Simulation summary

When Ag$_{3}$In [P-6m2] is calculated with hybrid DFT (HSE06), the calculated band gap is 0.00 eV.